Crystal & Space group & Method & Plasma frequency [eV] & √⟨v_F²⟩ [×10⁵ m/s] & Product of resistivity and mean free path [×10⁻¹⁶ Ω m²] & Minimum plasma energy ħω_p [eV] & Plasma frequency along the direction where it is highest [eV] & ρλ along the most favorable axis [×10⁻¹⁶ Ω m²] \\
\hline
Co-Al compound CoAl4 & Cmmm & DFT (r2SCAN) & 4.68 & 7.83 & 18.5 & 3.62 & 5.84 & 13.2 \\